Ho3Ga5 (Cmcm) / r²SCANh / formation enthalpy: -0.73 eV atom⁻¹
Sr7Mg4Cd13As16 (P3m1), no spin / r²SCAN+rVV10 / formation enthalpy: -0.79 eV atom⁻¹